formula, case, functional, remark, result
reaction Cu(hfac)(cod)* → Cu(cyclo[CCH2CH2CHCHCH2CH2CH])(hfac)* + H* on Al-terminated θ-CuAl2(001), "cod: 1,5-cyclooctadiene, hfac: hexafluoroacetylacetonate", harmonic transition-state theory on rev-vdW-DF2, "this method missed its lab check on barriers; a lower path, on which other bonds change too, may exist; it probably has a faster way to split", base-10 logarithm of the reactive sticking coefficient at 300 °C 0.0
4H-SiC, "(Mg_Si–Si_C) defect complex, ground-state structure at each charge state q", DFT-HSE06, not checked against measurements, "P_min (q = +3, E_F at VBM), lowest principal value of the elastic dipole tensor P_ij (P > 0 for expansion) 6.4 eV; middle principal elastic dipole moment at charge +3, Fermi level at VBM (sign convention: positive expands the crystal) 10.8 eV; largest principal elastic dipole component, q = +3, Fermi level referenced to and set at the VBM (positive sign for lattice dilation) 28.3 eV"
a Si dangling bond (backed by three O) with Sb in place of the Si near the interface of SiO2 on Si0.5Ge0.5(001) strained to Si, 3.2 Å into the amorphous SiO2 from interface 2, DFT-HSE06, one site in one model; shallow levels aren't counted, sole stable charge state within the Si0.5Ge0.5 band gap 0.00 e
the gas-phase ligand exchange GeCl4 + GeH4 → GeHCl3 + GeH3Cl, -, CCSD(T)//ωB97X-D3(BJ), "not checked against measurements; its basis overbinds saddles with such heavy atoms, so the barrier is probably too low", ΔH‡(298 K) relative to separated reactants on the singlet surface 191.0 kJ mol⁻¹